Simulation summary

## GeSi7 (Pm), +2.4% uniaxial strain along [001]
GFN1-xTB (tight binding) results
computed lowest direct bandgap: 0.446 eV

## K2Be2AsSb (P-6m2)
DFT-PBEsol results
lowest zone-center optical phonon frequency (negative if imaginary): 53.03 cm⁻¹